| compound | space group | method | result |
|---|---|---|---|
| lutetium oxyselenide (Lu2O2Se) | P-3m1, no. 164 | r2SCAN meta-GGA | effective mass of electrons 0.44 m_e |
| BaLiBS3 | P2_1/c, no. 14 | HSE06 hybrid DFT | computed E_g (direct) 3.04 eV |
| TaSn2F9 | P-3m1, no. 164 | HSE06 hybrid DFT | formation energy -2.86 eV per atom |
| PdNa2Br4 | C2/m, no. 12 | r2SCAN with spin-orbit coupling | r2SCAN spin splitting at the valence band maximum 0.000 meV; Rashba parameter at the VBM (r2SCAN) 0.00 eV Å; conduction-band-edge spin splitting calculated with r²SCAN 0.000 meV; Rashba parameter at the conduction band minimum (r2SCAN) 0.00 eV Å; valley splitting at the valence band maximum (r2SCAN) 0.000 meV |